Simulation summary

Compound & Space group & Case & Functional & Remark & Result \\
\hline
Na2SnGe2O8H2 & #2 & conduction-band electrons & HSE06 + spin-orbit coupling & - & highest power factor over relaxation time (300 K) 2.7 ×10¹⁰ W/(m K² s); highest power factor over relaxation time (600 K) 7.2 ×10¹⁰ W/(m K² s); highest power factor over relaxation time (900 K) 12 ×10¹⁰ W/(m K² s) \\
CdI2-type silicon(IV) sulfide & #164 & conduction-band electrons & r²SCAN + spin-orbit coupling & - & highest power factor over relaxation time (300 K) 29 ×10¹⁰ W/(m K² s); highest power factor over relaxation time (600 K) 67 ×10¹⁰ W/(m K² s); highest power factor over relaxation time (900 K) 100 ×10¹⁰ W/(m K² s) \\
GaBaAsO & #186 & holes & r²SCAN + spin-orbit coupling & - & highest power factor over relaxation time (with a coefficient of at least 100 microvolt per K, 300 K) 4.1 ×10¹⁰ W/(m K² s) \\
Ag2CdGeTeSe3 & Cm & electrons & r²SCAN + spin-orbit coupling & The undoped crystal's own electrons and holes change the coefficient by 10 μV/K or more up to 10¹⁸ per cm³ at 600 K and up to 10¹⁹ at 900 K, and the second set's often at heavier doping and lower temperature too. Those values hang on the gap, and on giving electrons and holes the same relaxation time. r2SCAN usually makes a gap too narrow. HSE06 gives these bands a gap of 0.65 eV & highest power factor over relaxation time (300 K) 0.89 ×10¹⁰ W/(m K² s); highest power factor over relaxation time (600 K) 4.8 ×10¹⁰ W/(m K² s); highest power factor over relaxation time (900 K) 12 ×10¹⁰ W/(m K² s) \\